Calculations on the reaction SiMe3(NMe2) → C5H14NSi* + H* (by C-H scission, on the surface's metal atoms; SiMe3(NMe2) = (dimethylamino)trimethylsilane) on pristine TiN(100) (1.16 nm² surface unit cell) with RPBE//r2SCAN+rVV10 (remark: r2SCAN+rVV10 missed its lab check on barriers) yield an activation barrier relative to the adsorbed state of 1.75 eV and an E_TS − E(separated reactants) of 2.42 eV.